Crystal  Symmetry  Method  Remark  Result
Y2InGaO6  P-6m2  PBEsol  -  density 5.775 g/cm³; average nearest-neighbor distance ⟨dNN⟩ 2.059 angstrom; unit cell dimension a 3.590 angstrom; cell length c 11.81 angstrom; average distance from the Y site to its 6 nearest neighbors 2.285 angstrom
ordered Sc0.5Al0.5N  C2/m  PBEsol  doubtful: it includes the strain energy of another functional's geometry  formation enthalpy -1.62 eV/atom
InGaNAs  R3m  RPBE  -  N(EF) 0.113 states/eV per atom
AlB5N4P2  Cm  GFN1-xTB (tight binding)  -  V/N 11.4 A^3/atom